r2SCAN+rVV10 predicts that a surface Ru atom (bonded to 6 Al and 4 Ru, and to 2 C and Ni of the adsorbate; 0.2 Å above the adsorbate-free surface's top heavy atom; one of 2 alike) beside intact adsorbed NiCp2 on clean RuAl(110) surface (θ = 1.00 nm⁻²) (remark: partly dissociated, with a bond stretched by over 18%) has a shortest Ru–Al bond of 2.57 Å, a length of the longest ruthenium–aluminum bond of 2.69 Å, a Ru-Ru bond length (min) of 2.92 Å, a largest bonded Ru–Ru distance of 3.11 Å, a shortest Ru(surface)–C(adsorbate) bond length of 2.32 Å and a longest surface–adsorbate Ru–C bond of 2.46 Å.